Calculated properties

Task: estimate the DFT-r2SCAN result for HfZr2Ru5B2 (#127).
Answer: Hf 5d partial density of states at the Fermi level per eV per Hf atom 0.32, Zr 4d partial density of states at the Fermi level per eV per Zr atom 0.49, Ru 4d partial density of states at the Fermi level per eV per Ru atom 0.57 and B 2p partial density of states at the Fermi level per eV per B atom 0.19

Q: What does DFT-r2SCAN give for NiCr11S16 (C2/m)?
A: The Ni 3d partial density of states at the Fermi level per eV per Ni atom is 0.64, the Cr 3d partial density of states at the Fermi level per eV per Cr atom is 0.33 and the S 3p partial density of states at the Fermi level per eV per S atom is 0.083.

Q: What does DFT-r2SCAN give for VPt2Au (#123)?
A: The V 3d partial density of states at the Fermi level per eV per V atom is 1.34, the Pt 5d partial density of states at the Fermi level per eV per Pt atom is 0.40 and the Au 5d partial density of states at the Fermi level per eV per Au atom is 0.21.

Task: estimate the DFT-r2SCAN result for Nb5W2Mo5 (#12).
Answer: Nb 4d partial density of states at the Fermi level per eV per Nb atom 0.46, W 5d partial density of states at the Fermi level per eV per W atom 0.36 and Mo 4d partial density of states at the Fermi level per eV per Mo atom 0.38

Q: What does DFT-r2SCAN give for La2YAg2 (#127)?
A: The La 5d partial density of states at the Fermi level per eV per La atom is 1.54, the La 4f partial density of states at the Fermi level per eV per La atom is 0.16, the Y 4d partial density of states at the Fermi level per eV per Y atom is 1.22 and the Ag 4d partial density of states at the Fermi level per eV per Ag atom is 0.047.

Task: estimate the DFT-r2SCAN result for NpFe4Al8 (#139).
Answer: Np 6d partial density of states at the Fermi level per eV per Np atom 0.28, Np 5f partial density of states at the Fermi level per eV per Np atom 0.90, Fe 3d partial density of states at the Fermi level per eV per Fe atom 0.70 and Al 3p partial density of states at the Fermi level per eV per Al atom 0.18

Q: What does DFT-r2SCAN give for PdNb4S8 (#194)?
A: The Pd 4d partial density of states at the Fermi level per eV per Pd atom is 1.41, the Nb 4d partial density of states at the Fermi level per eV per Nb atom is 0.97 and the S 3p partial density of states at the Fermi level per eV per S atom is 0.32.

Q: What does DFT-r2SCAN give for CaGa2Ge2 (#164)?
A: The Ca 3d partial density of states at the Fermi level per eV per Ca atom is 0.093, the Ga 4s partial density of states at the Fermi level per eV per Ga atom is 0.068, the Ga 4p partial density of states at the Fermi level per eV per Ga atom is 0.062, the Ge 4s partial density of states at the Fermi level per eV per Ge atom is 0.019 and the Ge 4p partial density of states at the Fermi level per eV per Ge atom is 0.15.

Q: What does DFT-r2SCAN give for Nb8RhSi2Sb4 (#121)?
A: The Nb 4d partial density of states at the Fermi level per eV per Nb atom is 0.75, the Rh 4d partial density of states at the Fermi level per eV per Rh atom is 0.39, the Si 3p partial density of states at the Fermi level per eV per Si atom is 0.12, the Sb 5s partial density of states at the Fermi level per eV per Sb atom is 0.012 and the Sb 5p partial density of states at the Fermi level per eV per Sb atom is 0.13.

Task: estimate the DFT-r2SCAN result for La12Co5Ga (#12).
Answer: La 5d partial density of states at the Fermi level per eV per La atom 0.62, La 4f partial density of states at the Fermi level per eV per La atom 0.070, Co 3d partial density of states at the Fermi level per eV per Co atom 0.41, Ga 4s partial density of states at the Fermi level per eV per Ga atom 0.026 and Ga 4p partial density of states at the Fermi level per eV per Ga atom 0.59

Task: estimate the DFT-r2SCAN result for Ti5Nb2Pt (#139).
Answer: Ti 3d partial density of states at the Fermi level per eV per Ti atom 1.17, Nb 4d partial density of states at the Fermi level per eV per Nb atom 1.22 and Pt 5d partial density of states at the Fermi level per eV per Pt atom 0.17

Q: What does DFT-r2SCAN give for HfRh4Ga3 (#123)?
A: The Hf 5d partial density of states at the Fermi level per eV per Hf atom is 0.28, the Rh 4d partial density of states at the Fermi level per eV per Rh atom is 0.36, the Ga 4s partial density of states at the Fermi level per eV per Ga atom is 0.050 and the Ga 4p partial density of states at the Fermi level per eV per Ga atom is 0.21.

Q: What does DFT-r2SCAN give for NbRhIrZn (#216)?
A: The Nb 4d partial density of states at the Fermi level per eV per Nb atom is 0.77, the Rh 4d partial density of states at the Fermi level per eV per Rh atom is 0.87, the Ir 5d partial density of states at the Fermi level per eV per Ir atom is 0.58 and the Zn 3d partial density of states at the Fermi level per eV per Zn atom is 0.007.

Q: What does DFT-r2SCAN give for Ba2Pt6GeAs (#166)?
A: The Ba 5d partial density of states at the Fermi level per eV per Ba atom is 0.28, the Pt 5d partial density of states at the Fermi level per eV per Pt atom is 0.30, the Ge 4s partial density of states at the Fermi level per eV per Ge atom is 0.076, the Ge 4p partial density of states at the Fermi level per eV per Ge atom is 0.40, the As 4s partial density of states at the Fermi level per eV per As atom is 0.095 and the As 4p partial density of states at the Fermi level per eV per As atom is 0.16.

Task: estimate the DFT-r2SCAN result for Ni15ZnSn4 (#123).
Answer: Ni 3d partial density of states at the Fermi level per eV per Ni atom 0.72, Zn 3d partial density of states at the Fermi level per eV per Zn atom 0.016, Sn 5s partial density of states at the Fermi level per eV per Sn atom 0.065 and Sn 5p partial density of states at the Fermi level per eV per Sn atom 0.12

Task: estimate the DFT-r2SCAN result for Sr5Rh2Ag2 (#64).
Answer: Sr 4d partial density of states at the Fermi level per eV per Sr atom 0.41, Rh 4d partial density of states at the Fermi level per eV per Rh atom 0.63 and Ag 4d partial density of states at the Fermi level per eV per Ag atom 0.010

Task: estimate the DFT-r2SCAN result for CaY3Ru2 (#123).
Answer: Ca 3d partial density of states at the Fermi level per eV per Ca atom 0.60, Y 4d partial density of states at the Fermi level per eV per Y atom 0.47 and Ru 4d partial density of states at the Fermi level per eV per Ru atom 0.34

Q: What does DFT-r2SCAN give for Ca2ScRh7P3 (#119)?
A: The Ca 3d partial density of states at the Fermi level per eV per Ca atom is 0.18, the Sc 3d partial density of states at the Fermi level per eV per Sc atom is 0.34, the Rh 4d partial density of states at the Fermi level per eV per Rh atom is 0.58 and the P 3p partial density of states at the Fermi level per eV per P atom is 0.31.

Task: estimate the DFT-r2SCAN result for chromium aluminum carbide (#166).
Answer: Cr 3d partial density of states at the Fermi level per eV per Cr atom 0.54, Al 3p partial density of states at the Fermi level per eV per Al atom 0.099 and C 2p partial density of states at the Fermi level per eV per C atom 0.087

Q: What does DFT-r2SCAN give for BaRh2BiSb (#11)?
A: The Ba 5d partial density of states at the Fermi level per eV per Ba atom is 0.42, the Rh 4d partial density of states at the Fermi level per eV per Rh atom is 0.69, the Bi 6s partial density of states at the Fermi level per eV per Bi atom is 0.039, the Bi 6p partial density of states at the Fermi level per eV per Bi atom is 0.42, the Sb 5s partial density of states at the Fermi level per eV per Sb atom is 0.041 and the Sb 5p partial density of states at the Fermi level per eV per Sb atom is 0.49.

Q: What does DFT-r2SCAN give for NiRhPd (#25)?
A: The Ni 3d partial density of states at the Fermi level per eV per Ni atom is 1.06, the Rh 4d partial density of states at the Fermi level per eV per Rh atom is 1.48 and the Pd 4d partial density of states at the Fermi level per eV per Pd atom is 0.73.

Task: estimate the DFT-r2SCAN result for CaNb2Ru3 (#123).
Answer: Ca 3d partial density of states at the Fermi level per eV per Ca atom 0.15, Nb 4d partial density of states at the Fermi level per eV per Nb atom 0.29 and Ru 4d partial density of states at the Fermi level per eV per Ru atom 0.33

Q: What does r2SCAN+rVV10 give for CuHTe (P-1)?
A: The Cu 3d partial density of states at the Fermi level per eV per Cu atom is 0.15, the H 1s partial density of states at the Fermi level per eV per H atom is 0.002, the Te 5s partial density of states at the Fermi level per eV per Te atom is 0.015 and the Te 5p partial density of states at the Fermi level per eV per Te atom is 0.46.

Q: What does DFT-r2SCAN give for BaAu4In6 (#187)?
A: The Ba 5d partial density of states at the Fermi level per eV per Ba atom is 0.35, the Au 5d partial density of states at the Fermi level per eV per Au atom is 0.076, the In 5s partial density of states at the Fermi level per eV per In atom is 0.11 and the In 5p partial density of states at the Fermi level per eV per In atom is 0.32.

Task: estimate the DFT-r2SCAN result for HfTiPd14 (P4/mmm).
Answer: Hf 5d partial density of states at the Fermi level per eV per Hf atom 0.39, Ti 3d partial density of states at the Fermi level per eV per Ti atom 0.75 and Pd 4d partial density of states at the Fermi level per eV per Pd atom 0.76

Q: What does DFT-r2SCAN give for Ca2Cu15Al2 (R-3m)?
A: The Ca 3d partial density of states at the Fermi level per eV per Ca atom is 0.36, the Cu 3d partial density of states at the Fermi level per eV per Cu atom is 0.11 and the Al 3p partial density of states at the Fermi level per eV per Al atom is 0.72.

Task: estimate the DFT-r2SCAN result for Cu6Zn5Ga (Cmmm).
Answer: Cu 3d partial density of states at the Fermi level per eV per Cu atom 0.064, Zn 3d partial density of states at the Fermi level per eV per Zn atom 0.006, Ga 4s partial density of states at the Fermi level per eV per Ga atom 0.063 and Ga 4p partial density of states at the Fermi level per eV per Ga atom 0.34

Q: What does DFT-r2SCAN give for Y2Cu2Al (#71)?
A: The Y 4d partial density of states at the Fermi level per eV per Y atom is 1.08, the Cu 3d partial density of states at the Fermi level per eV per Cu atom is 0.090 and the Al 3p partial density of states at the Fermi level per eV per Al atom is 0.47.

Task: estimate the r2SCAN+rVV10 result for SrNiBi3 (#31).
Answer: Sr 4d partial density of states at the Fermi level per eV per Sr atom 0.22, Ni 3d partial density of states at the Fermi level per eV per Ni atom 0.58, Bi 6s partial density of states at the Fermi level per eV per Bi atom 0.050 and Bi 6p partial density of states at the Fermi level per eV per Bi atom 0.49

Q: What does DFT-r2SCAN give for MgV4Ru5 (#123)?
A: The V 3d partial density of states at the Fermi level per eV per V atom is 1.22 and the Ru 4d partial density of states at the Fermi level per eV per Ru atom is 0.42.

Q: What does DFT-r2SCAN give for La3Zn8In3 (#71)?
A: The La 5d partial density of states at the Fermi level per eV per La atom is 0.96, the La 4f partial density of states at the Fermi level per eV per La atom is 0.091, the Zn 3d partial density of states at the Fermi level per eV per Zn atom is 0.010, the In 5s partial density of states at the Fermi level per eV per In atom is 0.046 and the In 5p partial density of states at the Fermi level per eV per In atom is 0.35.

Task: estimate the DFT-r2SCAN result for MgTi2Rh3 (#123).
Answer: Ti 3d partial density of states at the Fermi level per eV per Ti atom 0.90 and Rh 4d partial density of states at the Fermi level per eV per Rh atom 0.45